Calculated properties

Q: What does r²SCAN give for ScZr2Ag6 [#166]?
A: The mean atomic volume is 18.8 A^3/atom.

Task: estimate the r2SCAN+rVV10 result for Pd2S3 [#63].
Answer: mean atomic volume 20.0 A^3/atom